Calculated properties

Task: estimate the r2SCAN+rVV10 result for AgHgTeCl (P4/nmm).
Answer: net magnetic moment μ 0.0 Bohr magnetons per atom